r2SCAN gives Pt on the Mg site in magnesium oxide (most stable configuration of each charge state) (remark: not checked against measurements) a relaxation volume ΔV_rel of the 0 charge state of 7.7 Å³.
HSE06 predicts that interstitial Zr in o-hafnium oxide in Pca2_1 (lowest-energy structure on the migration pathway) (remark: depends on the cell's size; a rival form or path lies close; not checked against measurements) has a relaxation volume for q = +4, EF at the VBM of 31.3 Å³ and a relaxation volume ΔV_rel of the +4 charge state, Fermi energy at the conduction band edge of 36.9 Å³.